| crystal | space group | system | theory | remark | result |
|---|---|---|---|---|---|
| Cd2OS | Cm, No. 8 | - | DFT-r2SCAN | - | highest LO frequency of the IR-active modes 468 cm-1 |
| Y2PdO4 | Pbca, No. 61 | at 600 K | DFT-r2SCAN | - | phonon thermal conductivity along the a axis 4.6 W/(m·K); lattice thermal conductivity along the b axis 5.5 W/(m·K); κ_lat (c axis) 2.4 W/(m·K) |
| CaLaCrVO6 | Pc, No. 7 | - | r2SCAN+U | without LO-TO splitting | top zone-centre optical mode 758 cm-1 |
| Ba2La2Se5 | Cmce, No. 64 | - | r2SCAN and r2SCAN+rVV10 | - | highest LO frequency of the IR-active modes 212 cm-1 |